Computed values

Calculations on oxygen hopping between interstitial positions in hexagonal BN [P6_3/mmc] (neutral) with DFT-HSE06 yield an energy barrier for migration within the (0 0 1) plane of 0.87 eV.

Calculations on In migration by the interstitial mechanism in AlN (wurtzite, charge +1) with CCSD(T) embedded in RPA+ (remark: r2SCAN's barrier changed by +0.47 eV from the smaller supercell to the larger, so it may not be converged in the cell's size; r2SCAN's value in the smaller cell, where this and the later corrections are taken, differs from the larger cell's by 0.49 eV; this method missed its lab check) yield a (0 0 1) in-plane migration barrier of 0.48 eV.

Calculations on Fe migration by the interstitial mechanism in MoS2 (bulk 2H, charge 0, unpaired electrons: 2) with RPA+ on r2SCAN's orbitals (remark: By the program's test, r2SCAN's top is a crossing of two electronic states, and not a smooth saddle; In r2SCAN, at the highest saddle, 1.0 electrons are in levels that lie above the host's conduction edge or under 0.15 eV below it, so they may be the host's, and the defect may not hold this charge there; r2SCAN's gap at that k-point is only 0.30 eV in one structure, and the RPA is unsure at small gaps; this method missed its lab check) yield a (0 0 1) in-plane migration barrier of 0.51 eV.

With DFT-HSE06, we obtain for Fe migration by the interstitial mechanism in MgO [Fm-3m] (rock-salt, charge +2, unpaired electrons: 4) a migration barrier for 3D diffusion of 0.24 eV.

Calculations on manganese hopping between interstitial positions in wurtzite ZnO [P6_3mc] (+2 charge state, unpaired electrons: 5) with DFT-HSE06 yield a migration barrier for 3D diffusion of 0.66 eV.

Calculations on Au migration by the interstitial mechanism in Al2O3 (θ-phase, charge +1) with CCSD(T) embedded in RPA+ (remark: this method missed its lab check) yield a [0 1 0] migration barrier of 0.39 eV.

Calculations on calcium hopping between interstitial positions in CsCl-type CaPd (path: the easiest) with r2SCAN on a learned potential's paths yield a diffusion barrier of 0.26 eV.

With DFT-r2SCAN, we obtain for the tungsten–vacancy pair moving on the aluminum sublattice in fcc Al [Fm-3m] a migration barrier for 3D diffusion of 2.75 eV, a peak energy of the highest guest-atom jump of 2.75 eV, an activation energy for diffusion of 3.43 eV, a vacancy formation energy (VFE) of 0.79 eV and an E_bind of the vacancy-impurity complex (attractive if > 0) of 0.10 eV.

Calculations on F migration by the interstitial mechanism in ZrSiO4 [I41/amd] (zircon-type, charge +1) with DFT-r2SCAN (remark: At the highest saddle the closed shell isn't the lowest electronic state) yield a [0 1 0] migration barrier of 1.71 eV and a 3D migration energy E_m (upper bound) of 1.87 eV.

Calculations on the germanium–vacancy pair moving on the silicon sublattice in 4H-SiC [P6_3mc] (neutral, unpaired electrons: 2) with DFT-HSE06 yield a migration energy barrier E_mig (for transport at least along [2 1 0]) of 5.23 eV.

Calculations on sulfur hopping between interstitial positions in wurtzite GaN [P6_3mc] (neutral) with DFT-r2SCAN yield an energy barrier for migration within the (0 0 1) plane of 1.20 eV and a 3D migration energy E_m (upper bound) of 1.28 eV.

With DFT-r2SCAN, we obtain for Cu migration by the interstitial mechanism in GeO2 (α-quartz, charge +1) (remark: this method missed its lab check) a [0 0 1] migration barrier of 0.23 eV.